DFT results

At the DFT (PBEsol) level, neutral V(Al) in cubic aluminum phosphide (simulation box of 54 atoms) (remark: doubtful: the moment doesn't fit the electron count, so bands are partly filled on this k-mesh) shows a total spin magnetic moment of the cell of 1.25 Bohr magnetons and a maximum local spin moment of 0.123 Bohr magnetons.

At the r2SCAN+rVV10 level, Sb(Si) in orthorhombic manganese silicon nitride in Pna21 (1 out of 8) shows a total spin magnetic moment of the cell of 1 Bohr magnetons and a maximum local spin moment of 3.908 Bohr magnetons.

According to r2SCAN+D4, neutral V(Li) in tetragonal NaLiAsPN4 in I-4 (simulation box of 32 atoms) has a total spin magnetic moment of the cell of 1 Bohr magnetons and a maximum local spin moment of 0.100 Bohr magnetons.

According to r2SCAN meta-GGA, neutral F(i) in α-cesium chloride (simulation box of 32 atoms) has a total spin magnetic moment of the cell of 1 Bohr magnetons and a maximum local spin moment of 0.408 Bohr magnetons.

According to PBE+D3(BJ), Sb(Te) in hexagonal Ga2TeSe in P-6m2 (1 out of 8) (remark: doubtful) has a total spin magnetic moment of the cell of 0.298 Bohr magnetons and a maximum local spin moment of 0.017 Bohr magnetons.

According to LAK, Cl(O) (next to 2 P) in cubic zirconium pyrophosphate in Pa-3 (1 out of 28) has a total spin magnetic moment of the cell of 1 Bohr magnetons and a maximum local spin moment of 0.282 Bohr magnetons.

At the vdW-DF2 level, neutral V(La) in tetragonal KLaTi2O6 in P4/mmm (simulation box of 40 atoms) (remark: doubtful: the moment doesn't fit the electron count, so bands are partly filled on this k-mesh) shows a total spin magnetic moment of the cell of 1.384 Bohr magnetons and a maximum local spin moment of 0.100 Bohr magnetons.

At the r2SCAN meta-GGA level, Sn substituting for Al (next to 2 P and 2 Sb) in Al3PSb2 in Cm (1 in 15) (remark: doubtful: the moment doesn't fit the electron count, so bands are partly filled on this k-mesh) shows a total spin magnetic moment of the cell of 0.750 Bohr magnetons and a maximum local spin moment of 0.089 Bohr magnetons.

At the DFT (PBEsol) level, Ga(Ge) (site 1 of 2) in tetragonal Ge5SiN8 in I-4 (1 out of 10) (remark: doubtful) shows a total spin magnetic moment of the cell of 0.188 Bohr magnetons and a maximum local spin moment of 0.051 Bohr magnetons.

According to PBE+D3(BJ), As(S) in trigonal In4Se3S in P3m1 (1 out of 4) (remark: doubtful: the moment doesn't fit the electron count, so bands are partly filled on this k-mesh) has a total spin magnetic moment of the cell of 0.556 Bohr magnetons and a maximum local spin moment of 0.065 Bohr magnetons.

According to DFT (PBE), Zn(Ni) in tetragonal CoNiAl2 in P4/mmm (1 out of 8) (remark: doubtful) has a total spin magnetic moment of the cell of 4.546 Bohr magnetons.

According to DFT (PBEsol), Ga(Si) (site 3 of 3) in trigonal HfSiC2 in P3m1 (1 out of 9) (remark: doubtful) has a total spin magnetic moment of the cell of 0.478 Bohr magnetons and a maximum local spin moment of 0.036 Bohr magnetons.